{"formula": "two-layer NiSe2", "xc": "r²SCAN+rVV10", "interlayer normal stiffness [GPa/nm]": 113, "interfacial shear stiffness [GPa/nm]": 26.9, "vertical distance between the layers' facing surface atoms [Å]": 2.55}
{"formula": "two-layer PdI2O6", "xc": "r²SCAN+rVV10", "remark": "this method failed a lab check: normal stiffness", "interlayer normal stiffness [GPa/nm]": 147}
{"formula": "two-layer MnSe2", "xc": "r²SCAN+rVV10", "interlayer normal stiffness [GPa/nm]": 49.1, "interfacial shear stiffness [GPa/nm]": 15.0, "vertical distance between the layers' facing surface atoms [Å]": 3.11}
{"formula": "two-layer MgBr2", "xc": "r²SCAN+rVV10", "remark": "this method failed a lab check: normal stiffness", "interlayer normal stiffness [GPa/nm]": 38.3}
{"formula": "two-layer LiAlP2S6", "xc": "r²SCAN+rVV10", "interlayer normal stiffness [GPa/nm]": 44.8, "interfacial shear stiffness [GPa/nm]": 13.9, "vertical distance between the layers' facing surface atoms [Å]": 2.93}
{"formula": "two-layer ScOBr", "xc": "r²SCAN+rVV10", "remark": "this method failed a lab check: normal stiffness", "interlayer normal stiffness [GPa/nm]": 38.7}
{"formula": "two-layer AlTe", "xc": "r²SCAN+rVV10", "interlayer normal stiffness [GPa/nm]": 34.5, "interfacial shear stiffness [GPa/nm]": 9.44, "vertical distance between the layers' facing surface atoms [Å]": 3.62}
{"formula": "two-layer Ta2Pd3Te5", "xc": "r²SCAN+rVV10", "interlayer normal stiffness [GPa/nm]": 55.1, "interfacial shear stiffness [GPa/nm]": 18.3, "vertical distance between the layers' facing surface atoms [Å]": 2.92}
{"formula": "two-layer ZrTiSe4", "xc": "r²SCAN+rVV10", "interlayer normal stiffness [GPa/nm]": 63.8, "interfacial shear stiffness [GPa/nm]": 19.6, "vertical distance between the layers' facing surface atoms [Å]": 3.00}
{"formula": "two-layer CdPSe3", "xc": "r²SCAN+rVV10", "interlayer normal stiffness [GPa/nm]": 43.0, "interfacial shear stiffness [GPa/nm]": 14.9, "vertical distance between the layers' facing surface atoms [Å]": 3.22}
{"formula": "bilayer MoSe2", "xc": "r²SCAN+rVV10", "interlayer normal stiffness [GPa/nm]": 70.4, "interfacial shear stiffness [GPa/nm]": 23.6, "vertical distance between the layers' facing surface atoms [Å]": 3.24}
{"formula": "two-layer CoNiSe4", "xc": "r²SCAN+rVV10", "interlayer normal stiffness [GPa/nm]": 127, "interfacial shear stiffness [GPa/nm]": 21.9, "vertical distance between the layers' facing surface atoms [Å]": 2.60}
{"formula": "two-layer NbCoTe4", "xc": "r²SCAN+rVV10", "interlayer normal stiffness [GPa/nm]": 55.5, "interfacial shear stiffness [GPa/nm]": 20.0, "vertical distance between the layers' facing surface atoms [Å]": 2.92}
{"formula": "two-layer PtS2", "xc": "r²SCAN+rVV10", "interlayer normal stiffness [GPa/nm]": 41.6, "interfacial shear stiffness [GPa/nm]": 39.8, "vertical distance between the layers' facing surface atoms [Å]": 2.74}
{"formula": "two-layer SnSe2", "xc": "r²SCAN+rVV10", "interlayer normal stiffness [GPa/nm]": 42.5, "interfacial shear stiffness [GPa/nm]": 15.9, "vertical distance between the layers' facing surface atoms [Å]": 3.09}
{"formula": "two-layer HfTe3", "xc": "r²SCAN+rVV10", "interlayer normal stiffness [GPa/nm]": 54.8, "interfacial shear stiffness [GPa/nm]": 14.3, "vertical distance between the layers' facing surface atoms [Å]": 3.34}
{"formula": "two-layer MgCl2", "xc": "r²SCAN+rVV10", "remark": "this method failed a lab check: normal stiffness", "interlayer normal stiffness [GPa/nm]": 41.9}
{"formula": "two-layer LaOBr", "xc": "r²SCAN+rVV10", "remark": "this method failed a lab check: normal stiffness", "interlayer normal stiffness [GPa/nm]": 56.0}
{"formula": "2L-As2S3 (SG 2)", "xc": "r²SCAN+rVV10", "remark": "this method failed a lab check: normal stiffness", "interlayer normal stiffness [GPa/nm]": 60.7}
{"formula": "two-layer BiSe2", "xc": "r²SCAN+rVV10", "interlayer normal stiffness [GPa/nm]": 50.7, "interfacial shear stiffness [GPa/nm]": 13.0, "vertical distance between the layers' facing surface atoms [Å]": 1.80}
{"formula": "two-layer HgCdAsBr", "xc": "r²SCAN+rVV10", "remark": "this method failed a lab check: normal stiffness", "interlayer normal stiffness [GPa/nm]": 33.2}
{"formula": "two-layer MgI2", "xc": "r²SCAN+rVV10", "remark": "this method failed a lab check: normal stiffness", "interlayer normal stiffness [GPa/nm]": 32.5}
{"formula": "two-layer RbCSO3F3", "xc": "r²SCAN+rVV10", "remark": "this method failed a lab check: normal stiffness", "interlayer normal stiffness [GPa/nm]": 8.21}
{"formula": "two-layer NbCoTe2", "xc": "r²SCAN+rVV10", "interlayer normal stiffness [GPa/nm]": 54.6, "interfacial shear stiffness [GPa/nm]": 13.3, "vertical distance between the layers' facing surface atoms [Å]": 2.74}
{"formula": "two-layer SiSb2Te4", "xc": "r²SCAN+rVV10", "interlayer normal stiffness [GPa/nm]": 34.0, "interfacial shear stiffness [GPa/nm]": 10.4, "vertical distance between the layers' facing surface atoms [Å]": 3.01}